Computed values

Crystal, Case, Method, Remark, Result
AlH3* + CuCl* → AlH3Cl* + Cu* step on the (101) facet of θ-phase CuAl2 with Al/Cu termination, -, optB88-vdW//rev-vdW-DF2, this method puts whole depositions too far uphill, ΔE_r (each adsorbed species calculated separately) 0.02 eV
reaction SiH2I2* → SiHI2* + H* on Si-terminated tetragonal MoSi2(112) precovered with 3.6 (Cp) per nm², A = 1.65 nm², RPBE//rev-vdW-DF2, "not checked against measurements; the layer rearranges into a higher form than its reference, and a lower one may exist; the search may have missed a lower arrangement of the layer", ΔE_r (each adsorbed species calculated separately) 1.12 eV
the reaction (MeCp)* → cyclo[C(CH2)CHCHCHCH]* + H* on Rh(100), -, r2SCAN+rVV10//rev-vdW-DF2, not checked against measurements, ΔE_r (each adsorbed species calculated separately) -0.43 eV
the reaction IrF3* → IrF2* + F* on Ir(100), -, optB88-vdW//rev-vdW-DF2, this method puts whole depositions too far uphill, ΔE_r (each adsorbed species calculated separately) -0.54 eV
HfF3(ads) → HfF2(ads) + F(ads) on HfN(100) with mixed Hf/N termination, -, optB88-vdW//rev-vdW-DF2, this method puts whole depositions too far uphill, ΔE_r (each adsorbed species calculated separately) 0.19 eV
α-cristobalite SiO2(101) with 4.9 single silanols per nm², "reaction O-AlMe(OiPr)* + NH2 → O-AlMe(OCMe2)* + NH3 (hydrogen abstraction by a radical; following O-H* + AlMe2(OiPr) → O-AlMe(OiPr)* + CH4; the grafted Al is bonded to one O and one OH of the surface), 1.63 nm² cell", RPBE//r2SCAN+rVV10, not checked against measurements, energy of reaction ΔE_r at the most favourable site studied (reactants and products both separated) -0.76 eV
"Ge(100)-(2×1), with one H on each dimer atom", "etch step (*Ge)GeH3 + *Ge-H → *Ge + *Ge + GeH4(g) (GeH4 leaving, with a neighbour's H; once the site has reacted with 2 H2), 1.28 nm² cell", RPBE//r2SCAN+rVV10, not checked against measurements; may include the relief of strain in an etched pit, "reaction energy to the adsorbed final state, before desorption 0.41 eV"
reaction CH3CH2OH* → CH3CHOH* + H* on Ru(0001) precovered with 1.3 COD per nm², "1.59 nm² cell, cod: 1,5-cyclooctadiene", r2SCAN+rVV10//rev-vdW-DF2, not checked against measurements, ΔE_r (each adsorbed species calculated separately) -0.25 eV